DFT results

We ran r²SCAN on an O atom (bonded to 3 Ga; 2.48 Å from the defect) at an O vacancy holding one H (charge -1; as H on metal; the missing O was bonded to 1 In and 2 Ga; nearest metals Ga at 1.3 Å, Ga at 1.8 Å, In at 2.4 Å, Ga at 3.1 Å and Ga at 3.6 Å) in amorphous In-Ga oxide (In:Ga = 1:5) (remark: not checked against measurements; a learned potential made the glass; the structure isn't a minimum in HSE06; it may ionize in a larger cell; metals trap two of the electrons, and in HSE06 such forms are almost never as stable as charge +1; without the cell's charged background, about 0.2 eV higher per unit of positive charge; with the core hole its sign may differ) and found that its initial-state O 1s binding-energy shift (relative to its element's mean in the defect-free film) is 0.27 eV and its initial-state O 1s binding-energy shift (relative to the same atom without the defect) is 0.00 eV.
We ran r²SCAN on an O atom (bonded to 2 Ga and 1 Zn; 3.63 Å from the defect) at interstitial H (charge -1; as H on metal; nearest metals Ga at 1.6 Å, Ga at 2.7 Å, Zn at 3.0 Å, Zn at 3.0 Å and Ga at 3.1 Å) in amorphous ternary oxide containing gallium and zinc in a mole ratio of 2 to 1 (remark: not checked against measurements; a learned potential made the glass; usually not the lowest form at this charge; without the cell's charged background, about 0.2 eV higher per unit of positive charge; with the core hole its sign may differ) and found that its initial-state O 1s binding-energy shift (relative to its element's mean in the defect-free film) is -0.33 eV and its initial-state O 1s binding-energy shift (relative to the same atom without the defect) is -0.16 eV.
When an O atom (bonded to 1 In and 2 Ga; 1.88 Å from the defect) at interstitial H (charge +1; as a hydroxyl; nearest metals Zn at 2.6 Å, Ga at 2.8 Å, In at 2.8 Å, In at 2.8 Å and Ga at 2.9 Å) in amorphous In-Ga-Zn oxide (In:Ga:Zn = 2:1:3) is calculated with r²SCAN (remark: not checked against measurements; a learned potential made the glass; includes a lasting rearrangement of the glass; without the cell's charged background, about 0.2 eV higher per unit of positive charge; with the core hole its sign may differ), the initial-state O 1s binding-energy shift (relative to its element's mean in the defect-free film) is -0.52 eV and the initial-state O 1s binding-energy shift (relative to the same atom without the defect) is -0.14 eV.
We ran r²SCAN on an O atom (bonded to 2 In and 1 Ga; 3.10 Å from the defect) at an O vacancy (charge +2; the missing O was bonded to 3 Ga; nearest metals Ga at 2.1 Å, Ga at 2.4 Å, Ga at 2.5 Å, In at 3.2 Å and Ga at 3.3 Å) in amorphous ternary oxide containing indium and gallium in a mole ratio of 1 to 2 (remark: not checked against measurements; a learned potential made the glass; without the cell's charged background, about 0.2 eV higher per unit of positive charge; with the core hole its sign may differ) and found that its initial-state O 1s binding-energy shift (relative to its element's mean in the defect-free film) is -0.28 eV and its initial-state O 1s binding-energy shift (relative to the same atom without the defect) is 0.30 eV.
We ran r²SCAN on an O atom (bonded to 2 In and 2 Zn; 3.71 Å from the defect) at an O vacancy (charge 0; the missing O was bonded to 2 In and 2 Zn; nearest metals Zn at 1.7 Å, In at 1.9 Å, In at 2.3 Å, Zn at 2.3 Å and Zn at 2.9 Å) in amorphous ternary oxide containing indium and zinc in a mole ratio of 1 to 5 (remark: not checked against measurements; a learned potential made the glass; it may ionize in a larger cell; with the core hole its sign may differ) and found that its initial-state O 1s binding-energy shift (relative to its element's mean in the defect-free film) is -0.23 eV and its initial-state O 1s binding-energy shift (relative to the same atom without the defect) is 0.10 eV.
When an O atom (bonded to 2 Ga and 2 Zn; 3.74 Å from the defect) at an O vacancy (charge 0; the missing O was bonded to 1 Ga and 3 Zn; nearest metals Ga at 1.5 Å, Zn at 1.6 Å, Zn at 2.7 Å, Zn at 2.8 Å and Zn at 3.1 Å) in amorphous ternary oxide containing gallium and zinc in a mole ratio of 1 to 5 is calculated with r²SCAN (remark: not checked against measurements; a learned potential made the glass; with the core hole its sign may differ), the initial-state O 1s binding-energy shift (relative to its element's mean in the defect-free film) is 0.89 eV and the initial-state O 1s binding-energy shift (relative to the same atom without the defect) is 0.12 eV.
When an O atom (bonded to 3 Ga; 3.43 Å from the defect) at an O vacancy holding two H (charge +2; as one H on metal and a hydroxyl; the missing O was bonded to 3 Ga; nearest metals Ga at 1.7 Å, Ga at 2.1 Å, Ga at 2.9 Å, Ga at 3.3 Å and Ga at 3.4 Å) in amorphous Ga2O3 is calculated with r²SCAN (remark: not checked against measurements; a learned potential made the glass; without the cell's charged background, about 0.2 eV higher per unit of positive charge; with the core hole its sign may differ), the initial-state O 1s binding-energy shift (relative to its element's mean in the defect-free film) is 0.62 eV and the initial-state O 1s binding-energy shift (relative to the same atom without the defect) is 0.22 eV.
We ran r²SCAN on an O atom (bonded to 3 In and 1 Ga; 3.45 Å from the defect) at an O vacancy with one H 2.1 Å away (charge -1; as H on metal; the missing O was bonded to 3 In and 1 Zn; the metals nearest to the vacant site are In at 1.6 Å, In at 1.8 Å, Zn at 2.4 Å, In at 2.8 Å and In at 3.5 Å) in amorphous phase of In-Ga-Zn-O with 10:1:1 cation stoichiometry (remark: not checked against measurements; a learned potential made the glass; it may ionize in a larger cell; metals trap two of the electrons, and in HSE06 such forms are almost never as stable as charge +1; without the cell's charged background, about 0.2 eV higher per unit of positive charge; with the core hole its sign may differ) and found that its initial-state O 1s binding-energy shift (relative to its element's mean in the defect-free film) is 0.15 eV and its initial-state O 1s binding-energy shift (relative to the same atom without the defect) is -0.16 eV.
We ran r²SCAN on an O atom (bonded to 4 In; 3.45 Å from the defect) at an O vacancy holding one H (charge -1; as H on metal; the missing O was bonded to 4 In; nearest metals In at 2.0 Å, In at 2.3 Å, In at 2.3 Å, In at 2.3 Å and In at 3.6 Å) in amorphous In-Ga oxide (In:Ga = 3:1) (remark: not checked against measurements; a learned potential made the glass; it may ionize in a larger cell; metals trap two of the electrons, and in HSE06 such forms are almost never as stable as charge +1; without the cell's charged background, about 0.2 eV higher per unit of positive charge; with the core hole its sign may differ) and found that its initial-state O 1s binding-energy shift (relative to its element's mean in the defect-free film) is 0.22 eV and its initial-state O 1s binding-energy shift (relative to the same atom without the defect) is -0.23 eV.
We ran r²SCAN on an O atom (bonded to 2 In and 1 Zn; 3.45 Å from the defect) at an O vacancy with one H 3.5 Å away (charge -1; as H on metal; the missing O was bonded to 1 In and 3 Zn; the metals nearest to the vacant site are In at 1.6 Å, In at 1.8 Å, Zn at 2.0 Å, Zn at 3.6 Å and In at 3.9 Å) in a-InGaZnO4 (cooling rate 270 K/ps) (remark: not checked against measurements; a learned potential made the glass; metals trap two of the electrons, and in HSE06 such forms are almost never as stable as charge +1; includes a lasting rearrangement of the glass; without the cell's charged background, about 0.2 eV higher per unit of positive charge; with the core hole its sign may differ) and found that its initial-state O 1s binding-energy shift (relative to its element's mean in the defect-free film) is -0.08 eV and its initial-state O 1s binding-energy shift (relative to the same atom without the defect) is 0.11 eV.
When an O atom (bonded to 1 In, 1 Ga and 1 Zn; 3.42 Å from the defect) at interstitial H (charge -1; as H on metal; nearest metals Ga at 1.7 Å, Zn at 1.7 Å, Ga at 2.5 Å, In at 3.5 Å and In at 3.6 Å) in amorphous phase of In-Ga-Zn-O with 2:3:1 cation stoichiometry is calculated with r²SCAN (remark: not checked against measurements; a learned potential made the glass; usually not the lowest form at this charge; includes a lasting rearrangement of the glass; without the cell's charged background, about 0.2 eV higher per unit of positive charge; with the core hole its sign may differ), the initial-state O 1s binding-energy shift (relative to its element's mean in the defect-free film) is -0.04 eV and the initial-state O 1s binding-energy shift (relative to the same atom without the defect) is 0.20 eV.
When an O atom (bonded to 2 In, 1 Ga and 1 Zn; to 1 In, 1 Ga and 1 Zn without the defect; 2.57 Å from the defect) at interstitial H (charge -1; as H on metal; nearest metals In at 2.0 Å, In at 2.0 Å, Zn at 2.6 Å, Zn at 3.0 Å and Ga at 3.2 Å) in amorphous phase of In-Ga-Zn-O with 5:1:3 cation stoichiometry is calculated with r²SCAN (remark: not checked against measurements; a learned potential made the glass; usually not the lowest form at this charge; without the cell's charged background, about 0.2 eV higher per unit of positive charge; with the core hole its sign may differ), the initial-state O 1s binding-energy shift (relative to its element's mean in the defect-free film) is 0.32 eV and the initial-state O 1s binding-energy shift (relative to the same atom without the defect) is -0.16 eV.
We ran r²SCAN on an O atom (bonded to 1 In and 3 Zn; 3.11 Å from the defect) at an O vacancy holding one H (charge +1; as H on metal; the missing O was bonded to 1 In and 3 Zn; nearest metals Zn at 2.0 Å, In at 2.2 Å, Zn at 2.3 Å, In at 3.0 Å and Zn at 3.1 Å) in amorphous In-Zn oxide (In:Zn = 1:1) (remark: not checked against measurements; a learned potential made the glass; includes a lasting rearrangement of the glass; without the cell's charged background, about 0.2 eV higher per unit of positive charge; with the core hole its sign may differ) and found that its initial-state O 1s binding-energy shift (relative to its element's mean in the defect-free film) is 0.24 eV and its initial-state O 1s binding-energy shift (relative to the same atom without the defect) is 0.06 eV.
When an O atom (bonded to 1 In, 1 Ga and 2 Zn; 3.53 Å from the defect) at interstitial H (charge -1; as H on metal; nearest metals Zn at 1.6 Å, Zn at 1.7 Å, Ga at 3.0 Å, Ga at 3.1 Å and Zn at 3.6 Å) in amorphous In-Ga-Zn oxide (In:Ga:Zn = 1:1:4) is calculated with r²SCAN (remark: not checked against measurements; a learned potential made the glass; usually not the lowest form at this charge; without the cell's charged background, about 0.2 eV higher per unit of positive charge; with the core hole its sign may differ), the initial-state O 1s binding-energy shift (relative to its element's mean in the defect-free film) is 0.53 eV and the initial-state O 1s binding-energy shift (relative to the same atom without the defect) is 0.06 eV.
When an O atom (bonded to 4 In; 2.88 Å from the defect) at an O vacancy holding one H (charge +1; as H on metal; the missing O was bonded to 4 In; nearest metals In at 2.0 Å, In at 2.3 Å, In at 2.4 Å, In at 2.5 Å and In at 3.3 Å) in amorphous ternary oxide containing indium and gallium in a mole ratio of 2 to 1 is calculated with r²SCAN (remark: not checked against measurements; a learned potential made the glass; includes a lasting rearrangement of the glass; without the cell's charged background, about 0.2 eV higher per unit of positive charge; with the core hole its sign may differ), the initial-state O 1s binding-energy shift (relative to its element's mean in the defect-free film) is -0.03 eV and the initial-state O 1s binding-energy shift (relative to the same atom without the defect) is 0.01 eV.
When an O atom (bonded to 3 Ga; 4.00 Å from the defect) at interstitial H (charge -1; as a hydroxyl; nearest metals Zn at 2.3 Å, Ga at 2.3 Å, Ga at 2.4 Å, Ga at 2.7 Å and Ga at 3.0 Å) in amorphous ternary oxide containing gallium and zinc in a mole ratio of 5 to 1 is calculated with r²SCAN (remark: not checked against measurements; a learned potential made the glass; metals trap two of the electrons; includes a lasting rearrangement of the glass; without the cell's charged background, about 0.2 eV higher per unit of positive charge; with the core hole its sign may differ), the initial-state O 1s binding-energy shift (relative to its element's mean in the defect-free film) is -0.09 eV and the initial-state O 1s binding-energy shift (relative to the same atom without the defect) is -0.02 eV.
When an O atom (bonded to 1 In and 2 Ga; 3.83 Å from the defect) at an O vacancy (charge 0; the missing O was bonded to 2 Ga and 1 Zn; nearest metals Zn at 1.6 Å, Ga at 1.7 Å, Ga at 2.3 Å, Ga at 2.8 Å and Zn at 3.7 Å) in amorphous In-Ga-Zn oxide (In:Ga:Zn = 1:2:1) is calculated with r²SCAN (remark: not checked against measurements; a learned potential made the glass; with the core hole its sign may differ), the initial-state O 1s binding-energy shift (relative to its element's mean in the defect-free film) is -0.23 eV and the initial-state O 1s binding-energy shift (relative to the same atom without the defect) is 0.12 eV.
We ran r²SCAN on an O atom (bonded to 3 In and 1 Zn; 2.58 Å from the defect) at an O vacancy holding one H (charge -1; as H on metal; the missing O was bonded to 2 In and 1 Ga; nearest metals Ga at 1.6 Å, In at 1.7 Å, In at 2.4 Å, Zn at 3.3 Å and Zn at 3.7 Å) in amorphous phase of In-Ga-Zn-O with 5:1:6 cation stoichiometry (remark: not checked against measurements; a learned potential made the glass; it may ionize in a larger cell; metals trap two of the electrons, and in HSE06 such forms are almost never as stable as charge +1; without the cell's charged background, about 0.2 eV higher per unit of positive charge; with the core hole its sign may differ) and found that its initial-state O 1s binding-energy shift (relative to its element's mean in the defect-free film) is -0.12 eV and its initial-state O 1s binding-energy shift (relative to the same atom without the defect) is -0.10 eV.
We ran r²SCAN on an O atom (bonded to 1 In and 3 Zn; 3.48 Å from the defect) at an O vacancy holding one H (charge -1; as H on metal; the missing O was bonded to 3 In and 1 Zn; nearest metals In at 1.6 Å, In at 2.0 Å, Zn at 2.3 Å, In at 2.7 Å and In at 3.6 Å) in amorphous ternary oxide containing indium and zinc in a mole ratio of 1 to 3 (remark: not checked against measurements; a learned potential made the glass; it may ionize in a larger cell; metals trap two of the electrons, and in HSE06 such forms are almost never as stable as charge +1; without the cell's charged background, about 0.2 eV higher per unit of positive charge; with the core hole its sign may differ) and found that its initial-state O 1s binding-energy shift (relative to its element's mean in the defect-free film) is -0.27 eV and its initial-state O 1s binding-energy shift (relative to the same atom without the defect) is -0.07 eV.
We ran r²SCAN on an O atom (bonded to 2 In and 1 Ga; to 3 In and 1 Ga without the defect; 3.08 Å from the defect) at an O vacancy holding one H (charge +1; as H on metal; the missing O was bonded to 1 In, 2 Ga and 1 Zn; nearest metals Ga at 1.8 Å, Zn at 1.8 Å, In at 2.2 Å, Ga at 2.9 Å and In at 3.7 Å) in amorphous phase of In-Ga-Zn-O with 2:1:1 cation stoichiometry (remark: not checked against measurements; a learned potential made the glass; without the cell's charged background, about 0.2 eV higher per unit of positive charge; with the core hole its sign may differ) and found that its initial-state O 1s binding-energy shift (relative to its element's mean in the defect-free film) is 0.02 eV and its initial-state O 1s binding-energy shift (relative to the same atom without the defect) is -0.11 eV.
When an O atom (bonded to 3 In and 1 Ga; 3.29 Å from the defect) at an O vacancy holding two H (charge 0; as two H on metals; the missing O was bonded to 2 In, 1 Ga and 1 Zn; nearest metals In at 2.0 Å, In at 2.2 Å, Ga at 2.3 Å, Zn at 2.8 Å and Ga at 3.3 Å) in amorphous phase of In-Ga-Zn-O with 3:1:2 cation stoichiometry is calculated with r²SCAN (remark: not checked against measurements; a learned potential made the glass; includes a lasting rearrangement of the glass; with the core hole its sign may differ), the initial-state O 1s binding-energy shift (relative to its element's mean in the defect-free film) is 0.42 eV and the initial-state O 1s binding-energy shift (relative to the same atom without the defect) is -0.03 eV.
When an O atom (bonded to 3 In; 3.16 Å from the defect) at an O vacancy with one H 2.2 Å away (charge -1; as H on metal; the missing O was bonded to 3 In and 1 Ga; the metals nearest to the vacant site are Ga at 1.6 Å, In at 2.2 Å, In at 2.5 Å, In at 2.5 Å and Ga at 3.4 Å) in amorphous phase of In-Ga-Zn-O with 2:1:2 cation stoichiometry is calculated with r²SCAN (remark: not checked against measurements; a learned potential made the glass; it may ionize in a larger cell; metals trap two of the electrons, and in HSE06 such forms are almost never as stable as charge +1; without the cell's charged background, about 0.2 eV higher per unit of positive charge; with the core hole its sign may differ), the initial-state O 1s binding-energy shift (relative to its element's mean in the defect-free film) is -0.32 eV and the initial-state O 1s binding-energy shift (relative to the same atom without the defect) is 0.14 eV.
We ran r²SCAN on an O atom (bonded to 3 In; 2.94 Å from the defect) at an O vacancy holding one H (charge -1; as H on metal; the missing O was bonded to 2 In and 1 Ga; nearest metals In at 1.8 Å, In at 1.8 Å, Ga at 2.1 Å, In at 3.1 Å and Ga at 3.2 Å) in amorphous In-Ga-Zn oxide (In:Ga:Zn = 4:2:3) (remark: not checked against measurements; a learned potential made the glass; it may ionize in a larger cell; metals trap two of the electrons, and in HSE06 such forms are almost never as stable as charge +1; without the cell's charged background, about 0.2 eV higher per unit of positive charge; with the core hole its sign may differ) and found that its initial-state O 1s binding-energy shift (relative to its element's mean in the defect-free film) is -0.32 eV and its initial-state O 1s binding-energy shift (relative to the same atom without the defect) is 0.05 eV.
When an O atom (bonded to 2 In and 1 Ga; 2.57 Å from the defect) at interstitial H (charge -1; as H on metal; nearest metals Zn at 1.7 Å, In at 2.0 Å, Ga at 3.0 Å, In at 3.3 Å and Zn at 3.4 Å) in amorphous phase of In-Ga-Zn-O with 3:2:1 cation stoichiometry is calculated with r²SCAN (remark: not checked against measurements; a learned potential made the glass; usually not the lowest form at this charge; includes a lasting rearrangement of the glass; without the cell's charged background, about 0.2 eV higher per unit of positive charge; with the core hole its sign may differ), the initial-state O 1s binding-energy shift (relative to its element's mean in the defect-free film) is 0.11 eV and the initial-state O 1s binding-energy shift (relative to the same atom without the defect) is -0.35 eV.